Simulation summary

amorphous multicomponent oxide with In, Ga and Zn cations in a mole ratio of 2:1:1, O atom (bonded to 2 In, 1 Ga and 1 Zn; 3.27 Å from the defect) at interstitial H (charge -1; as H on metal; nearest metals In at 1.8 Å, In at 2.7 Å, Zn at 2.8 Å, Zn at 2.9 Å and Zn at 3.5 Å) by LAK on r2SCAN geometries (remark: such values missed their lab check; a learned potential made the glass; usually not the lowest form at this charge) => ¹⁷O C_Q 1.21 MHz